transition-state theory on rev-vdW-DF2//r²SCAN+rVV10 (no better than guessing on published processes) run on adsorbate-free TiN(100) versus a-Si3N4 with coverages of 4.3 NH2 nm⁻² and 4.3 NH nm⁻², initial uptake of RuO4 after the inhibitor thiophene (100 Pa; a full layer wherever it stays), 10 Pa precursor partial pressure (remark: this method missed its lab check on sticking probabilities; first steps on ideal surfaces, not a film's selectivity; one patch of a glass that a learned potential made; the slab has a lower form; this approach missed its lab check on selectivity) finished: decimal log of the ratio of uptake rates on TiN(100) and on Si3N4 at 150 °C = 9.5, decimal log of the ratio of uptake rates on TiN(100) and on Si3N4 at 250 °C = 9.0